Computed values

When the gas-phase silylation Mo(CH2CHCH2)Cp(CO)2 + Si2Cl6 → Mo(SiCl3)Cp(CO)2 + SiCl3CH2CHCH2 is calculated with ωB97X-D3(BJ) (remark: an atom bridges the metal and another atom in the product), the length of the newly formed Mo–Si bond in the first product is 2.36 Å, the Mayer bond order (MBO) of the newly formed Mo–Si bond in the first product is 0.98 and the Mo Hirshfeld charge (first product) is 0.26 e.